DFT results

A-lanthana (uniaxial [0001] strain of -3.6%, laterally clamped) was studied in LAK, where its theoretical direct gap Eg,dir equals 4.446 eV. As measured, La2O3 (C-form, Ia-3) has an optical gap of 5.6 eV (film, onset of strong absorption, UV absorption edge).
Within GGA-PBEsol, beta-cristobalite-type germania (space group I-42d) is found to have a softest optical mode frequency at q = 0 (negative if unstable) of 140.3 cm⁻¹.